HSE06 gives the (100) surface of InGa4P5 (I-4m2) (5.9 Å film) a surface energy of 0.9 J/m².